Task: estimate the HSE06-D3(BJ)//r²SCAN+rVV10 result for the reaction N-H* + InMe3 → N-InMe2* + CH4 (first ligand exchange) on (0001) surface of β-Si$_{3}$N$_{4}$ covered by 6.0 NH$_{2}$ and 6.0 NH per nm² (1.50 nm² cell) (remark: not checked against measurements).
Answer: adsorption energy before reaction (negative if bound) -1.15 eV, energy of reaction between isolated reactants and isolated products -0.89 eV, energy change from the separated reactants to the separated products, at the energetically preferred site found -1.27 eV, ΔE$_{rxn}$ from the separated reactants to the adsorbed products, prior to desorption -1.08 eV and energy of desorption of the gaseous product 0.19 eV

Task: estimate the transition-state theory on optB88-vdW//r²SCAN+rVV10 result for the reaction [C5H7O2]* + Ru(EtCp)2 → EtCp* + [C5H7O2]Ru(EtCp)* (Ru(EtCp)2 = bis(ethylcyclopentadienyl)ruthenium) at a full inhibitor layer of acetylacetone (enol) (bound by Hacac → C5H7O2* + ½ H2; 3.4 per nm²) on pristine (100) surface of TiN (1.78 nm² cell, gas at 10 Pa) (remark: not checked against measurements; a structure isn't fully relaxed; a surface atom is drawn up, over an unknown barrier; from a constrained structure, not a true saddle; its electronic state is in doubt; with estimated vibrations).
Answer: Arrhenius activation energy for reaction from the adsorbed state (250 °C) 7.69 eV, log10 of the rate constant from the adsorbed state in s⁻¹ at 250 °C -60.6 and log10 of the reaction probability per surface collision at 250 °C -72.4

Q: What does RPBE//r²SCAN+rVV10 give for the reaction GeH3* → GeH2* + H* (decomposition of an adsorbed fragment; the group's H moves to a surface Si atom that is two bonds from its site, and its Ge atom bonds to a surface Si atom that is bonded to its site) at the two atoms of one dimer (Si-GeH3 and Si-H) on otherwise clean Si(001)-2×1 with its in-plane lattice constant strained by +3.0% (2.51 nm² cell) (remark: not checked against measurements; a bare dimer is flat rather than buckled in some state; on this stretched face a flat dimer may be lower; the path was followed in a higher electronic state)?
A: The ΔE$_{rxn}$ is 0.16 eV.

Q: What does ωB97X-D3(BJ) give for the WF$_{6}$ + SiH$_{2}$Cl$_{2}$ → W(SiHCl$_{2}$)F$_{5}$ + HF silylation transition state in the gas phase (singlet path)?
A: The r(H–F) for the bond being formed is 1.19 Å and the Mayer bond index for the forming H-F bond is 0.35.

Q: What does HSE06 give for interstitial C near the interface of SiO2 on the polar faces of 4H-SiC (0.7 Å into the 4H-SiC from interface 2, the C face, (000-1), of 4H-SiC against SiO2, bonded to 1 C + 3 Si at charge +2, bonded to 1 C + 1 H + 2 Si at charge -2) (remark: one site in one model; one charge is only metastable; the defect moves or rebonds away from this site; its depth differs with its charge; this method missed its lab check; includes rebonding)?
A: The vertical transition level for charge -2 to -1 above the VBM of 4H-SiC is 2.35 eV, the energy gained by relaxing the defect in charge state -1 from the geometry of charge state -2 is 1.31 eV and the offset ΔQ of the potential energy minima in the configuration coordinate diagram, -1/-2 is 2.8 amu^½ Å.

Q: What does HSE06 give for hexagonal tantalum disilicide (remark: not checked against measurements)?
A: The Fermi surface area (both spin channels included) is 15.5 Å⁻², the Fermi velocity averaged over the Fermi surface is 6.20 ×10⁵ m/s and the electronic density of states at the Fermi energy, N(E$_{F}$) is 0.261 states/(eV atom).

Q: What does r²SCAN ΔSCF on r²SCAN+rVV10 geometries give for an O atom (in ClMoO2; bonded to Mo, and to Cu of the surface) of reacted MoO2Cl2 (split into ClMoO2 (on Cu) and Cl (on Cu)) on bare Cu(100) (coverage 0.99 per nm²) (remark: not checked against measurements; other products may be lower)?
A: The ΔE$_{B}$(O 1s) relative to Mo-bonded O in MoO$_{2}$Cl$_{2}$ gas with the surface's pre-adsorption work function added is -3.58 eV, the O 1s XPS shift due to initial-state effects, relative to Mo-bound O in MoO$_{2}$Cl$_{2}$ vapor, after adding the work function of the surface without adsorbate is -0.48 eV and the O 1s final-state shift (screening part only) vs. Mo-bonded O in MoO$_{2}$Cl$_{2}$(g), after adding the adsorbate-free surface work function is -3.10 eV.

Q: What does HSE06 give for Sn on As's site in monoclinic As2Se3 in P21/c (on the 4e site with 3 Se neighbours at a mean 2.42 Å) (remark: a charge may not be stable; not checked against measurements)?
A: The spectral width of the emission at T = 300 K (e⁻ capture, initial q = 0) is 0.35 eV.

Q: What does CCSD(T)//ωB97X-D3(BJ) give for the gas-phase dissociative electron attachment e⁻ + HfCl3(OMe) → HfCl2(OMe)⁻ + Cl (remark: not checked against measurements)?
A: The thermochemical threshold E$_{th}$(0 K) is 4.20 eV.

Q: What does r2SCAN give for wurtzite AlN with Mg on 33.3% of the cation sites and Ta on 16.7% of the cation sites (stress-free, one quasi-random Al24Mg16Ta8N48 cell) (remark: the same calculation in r2SCAN+rVV10 missed its lab check)?
A: The in-plane optical dielectric constant (perpendicular to c) is 4.92 and the ε$_{∞}$,∥ is 5.34.

Q: What does PBEsol on r²SCAN geometries give for Na on Ta's site in amorphous Ru37Ta37N26 (mean over sites) (remark: not checked against measurements; a learned potential made the glass; only 2 sites gave a value)?
A: The substitutional formation energy referenced to bulk Na and bulk Ta is 2.44 eV.

Task: estimate the r²SCAN+rVV10 on rescaled r²SCAN geometries result for N bound to the Pt vacancy in platinum dialuminide in Fm$\bar{3}$m (N next to 4 Al) (remark: not checked against measurements; a lower, broken-up form of the interstitial isn't counted).
Answer: binding energy of interstitial nitrogen to the vacancy excluding ZPE (positive for attraction) 2.74 eV and vacancy trap binding energy for the nitrogen interstitial (attraction positive, r2SCAN ZPVE included) 2.75 eV

Q: What does HSE06 give for N substituting for O near the a-Al$_{2}$O$_{3}$/a-InGaZnO$_{4}$ interface (0.2 Å into the amorphous InGaZnO4 from interface 1) (remark: one site in one model; a metastable level; the glass itself may hold the carrier; includes a wider rearrangement of the stack; this method missed its lab check)?
A: The +4/+3 trap level above the valence band edge of amorphous InGaZnO$_{4}$ is 2.15 eV.

Q: What does r²SCAN+rVV10 give for a free-standing (110) slab of monoclinic (P21/c) Hf$_{0.5}$Zr$_{0.5}$O$_{2}$ with 8 cation layers (Hf and Zr in alternate planes, with 1 H2O taken up on each face per 38 Å² cell) (remark: not checked against measurements; sensitive to the arrangement of H)?
A: The cation layer 7 effective coordination number (layers numbered from the higher-vacuum-level side) is 6.7 and the cation layer 8 effective coordination number (layers numbered from the higher-vacuum-level side) is 5.9.

Q: What does ωB97M-V//ωB97X-D3(BJ) give for the GeH$_{3}$⁻ + SH dissociation channel of gas-phase GeH$_{3}$(SH)⁻ (remark: not checked against measurements; the ion is at best metastable)?
A: The energy of dissociation at 0 K is 1.51 eV.

Task: estimate the rev-vdW-DF2 result for CH$_{2}$C* → CHC* + H* on Ru(10$\bar{1}$5).
Answer: transition-state C–H bond length for the bond being broken 1.60 Å, ν‡ (magnitude of the imaginary frequency, fixed slab) 834 cm^-1, net atomic Bader charges summed over the adsorbate in the transition state -0.77 e and ZPE difference between transition state and initial state -0.10 eV

Task: estimate the transition-state theory on r²SCAN+rVV10 result for the reaction AlMe* → Al* + Me* (further dissociation; following AlMe3 → AlMe2* + Me* and then AlMe2* → AlMe* + Me*; the grafted Al is bonded to four Mo of the surface) on bare Mo(110) (1.12 nm² cell) (remark: not checked against measurements).
Answer: log₁₀ of the first-order rate constant for barrier crossing at 100 °C, in s⁻¹ 1.8, log₁₀ of the first-order rate constant for barrier crossing at 200 °C, in s⁻¹ 3.9, log₁₀ of the first-order rate constant for barrier crossing at 300 °C, in s⁻¹ 5.2 and log₁₀ of the first-order rate constant for barrier crossing at 400 °C, in s⁻¹ 6.2

Task: estimate the r2SCAN result for an O atom (bonded to 1 Ga and 2 Zn; 3.42 Å from the defect) at an O vacancy (charge +2; the missing O was bonded to 4 Zn; nearest metals Zn at 2.4 Å, Zn at 2.5 Å, Zn at 2.5 Å, Zn at 2.7 Å and Zn at 3.6 Å) in amorphous oxide of Ga and Zn in the atomic ratio 1:5 (remark: not checked against measurements; a learned potential made the glass; without the cell's charged background, about 0.2 eV higher per unit of positive charge; with the core hole its sign may differ).
Answer: initial-state chemical shift of the O 1s binding energy from its mean in the defect-free film 0.22 eV and O 1s binding energy shift in the initial-state approximation, relative to the same atom without the defect 0.40 eV

Task: estimate the scalar-relativistic r²SCAN result for a pair of neutral Mn and Br atoms in vacuum (lowest electronic state found, the interaction energy over the bare nuclei's repulsion) (remark: not checked against measurements).
Answer: Coulomb screening function at an internuclear distance of 2 Å -0.000400

Task: estimate the HISS result for a Si dangling bond (backed by three N) near the interface of SiO2 on Si3N4 (2.0 Å into the amorphous Si3N4 from interface 1, Fermi level at the VBM of amorphous Si3N4, against H2 molecules) (remark: one site in one model; not checked against measurements).
Answer: defect formation energy with the hydrogen-passivated site as the starting structure, charge +1 0.40 eV, defect formation energy with the hydrogen-passivated site as the starting structure, charge 0 1.91 eV and defect formation energy with the hydrogen-passivated site as the starting structure, charge -1 5.33 eV

Q: What does r2SCAN give for an O atom (bonded to 3 Ga; 3.75 Å from the defect) at interstitial H (charge -1; as a hydroxyl; nearest metals Ga at 2.3 Å, Zn at 2.4 Å, Ga at 2.5 Å, Ga at 2.6 Å and Ga at 2.7 Å) in amorphous oxide of Ga and Zn in the atomic ratio 5:1 (remark: such values missed their lab check; a learned potential made the glass; metals trap two of the electrons, and in HSE06 such forms are almost never as stable as charge +1; includes a lasting rearrangement of the glass)?
A: The nuclear quadrupole coupling constant C_Q of ¹⁷O is 6.52 MHz and the η$_{Q}$ is 0.36.

Task: estimate the r²SCAN+rVV10 result for Sn on Se's site in free-standing monolayer 2H-MoSe2 (remark: not checked against measurements).
Answer: formation energy when neutral (from α-Sn and solid Se) 2.79 eV

Q: What does r2SCAN give for polar orthorhombic (Pca21) HfO2 with Al on 6.25% of the cation sites and compensating vacancies on 1.56% of the O sites (clamped to the polar phase's (001) plane at +3% biaxial strain, in its own lowest orientation, one quasi-random Hf30Al2O63 cell) (remark: not checked against measurements)?
A: The min(a$_{pc}$, b$_{pc}$, c$_{pc}$) is 4.941 Å, the intermediate edge length of the pseudocubic cell is 5.161 Å and the longest pseudocubic lattice parameter is 5.401 Å.

Task: estimate the optB88-vdW//rev-vdW-DF2 result for the reaction NH3* + F* → NH2* + HF* on Ir(111) precovered with 13.6 F per nm² (1.03 nm² cell) (remark: the same calculation in rev-vdW-DF2 missed its lab check on clean surfaces' barriers; only an estimate, as no saddle converged).
Answer: activation energy relative to the separately adsorbed reactants 1.24 eV and change in transition-state energy from the clean surface, with both energies relative to the gas -1.31 eV

Task: estimate the harmonic transition-state theory on RPBE//rev-vdW-DF2 result for the bond scission of adsorbed Al(CH$_{3}$)ClI that gives AlClI* and CH$_{3}$* on the Al-terminated (110) surface of Al$_{3}$Ti.
Answer: log10 of the rate constant of the forward reaction in s⁻¹ at 200 °C 8.2, log10 of the rate constant of the forward reaction in s⁻¹ at 300 °C 8.9, log10 of the rate constant of the forward reaction in s⁻¹ at 400 °C 9.4, base-10 logarithm of the per-site reverse rate constant in s⁻¹ at 300 °C and unit coverages 10.1 and log₁₀ of the surface reaction probability per collision from the gas phase at 300 °C -0.5

Task: estimate the r2SCAN result for Si (Fd-3m) with C on 0.781% of the Si sites (3.9×10²⁰ cm⁻³) (periodic array of neutral dopants, at the undoped r2SCAN lattice).
Answer: mean Δa/a$_{0}$ (free cell) -0.311 % and relative change in lattice parameter per unit dopant concentration -8.04 Å3

Q: What does HSE06 on r²SCAN geometries give for an O atom (neighbours Ga at 1.92 Å (which has 5 O), Zn at 1.97 Å (3 O), In at 2.30 Å (5 O), In at 2.37 Å (6 O); 3.67 Å from the defect) at an O vacancy (charge +2; the missing O was bonded to 1 In, 1 Ga and 1 Zn; nearest metals Zn at 2.3 Å, Zn at 2.8 Å, Ga at 3.0 Å, Ga at 3.0 Å and In at 3.2 Å) in InGaZnO$_{4}$ (amorphous, quench rate = 3 K/ps) (remark: such values missed their lab check; a learned potential made the glass)?
A: The nuclear quadrupole coupling constant C_Q of ¹⁷O is 2.25 MHz and the η$_{Q}$ is 0.56.

Q: What does HSE06 give for an O vacancy near the interface of Al2O3 on GaN(0001) (3.1 Å into the amorphous Al2O3 from interface 1, the Ga face, (0001), of GaN against Al2O3, at a site bonded to 3 Al) (remark: one site in one model; not converged with the cell's size; a lower structure may be missing; this method missed its lab check)?
A: The energy of the +2/0 transition level relative to the valence-band edge of GaN is 2.67 eV, the E$_{c}$ − E(+2/0), GaN is 0.54 eV, the +2/0 trap level above the valence band edge of amorphous Al$_{2}$O$_{3}$ is 3.42 eV and the depth of the (+2/0) defect level below the conduction band edge of amorphous Al$_{2}$O$_{3}$ is 2.01 eV.

Task: estimate the r²SCAN-D4//ωB97X-D3(BJ) result for the N + C dissociation channel of the isolated CN molecule (parent molecule: cyano radical) (remark: not checked against measurements).
Answer: bond dissociation energy at 0 K 7.58 eV

Task: estimate the RPBE//rev-vdW-DF2 result for Al(CH$_{3}$)$_{2}$BrCl* → Al(CH$_{3}$)BrCl* + CH$_{3}$* on Al-terminated γ-TiAl(110) (remark: a lower path, on which other bonds change too, may exist).
Answer: activation energy from the adsorbed reactant 1.03 eV

Q: What does PBEsol give for monoclinic P21/c Hf$_{0.5}$Zr$_{0.5}$O$_{2}$ with 3.12% cation-site Ca doping and 1.56% of O sites vacant for charge compensation (clamped to the polar phase's (001) plane at +3% biaxial strain, in its own lowest orientation, one quasi-random Zr16Hf15CaO63 cell) (remark: not checked against measurements)?
A: The ΔE relative to the polar Pca2_1 film is -112.4 meV per formula unit.

Q: What does LDA give for wurtzite-structure Al$_{0.75}$Sc$_{0.25}$N with 16.7% of its cation sites occupied by Ga ((0001) film at +2% biaxial strain, one quasi-random Al28Sc12Ga8N48 cell) (remark: not checked against measurements)?
A: The cell parameter a is 3.271 Å and the c lattice parameter is 4.886 Å.